First-principles data

low-density a-InGaZnO4 (ρ = 5.53 g/cm³), Ga atom (bonded to 4 O at 1.83 to 1.86 Å), defect-free, quenched sample 5; r2SCAN with semicore states (remark: such values missed their lab check; a learned potential made the glass); NQCC C_Q for Ga-71 -5.6 MHz